DFT results

| Formula | System | Method | Remark | Trap energy above the monoclinic ZrO$_{2}$ valence band, +1/-1 transition [eV] |
|---|---|---|---|---|
| H_i near the m-ZrO$_{2}$(001)/a-SiO$_{2}$ interface | 1.5 Å into the amorphous SiO2 from interface 1, bonded to 1 O at charge +1, bonded to 1 Si at charge -1 | HISS | one site in one model; includes a wider rearrangement of the stack; not converged with the cell's size; its depth differs with its charge; the same calculation in HSE06 missed its lab check | 4.99 |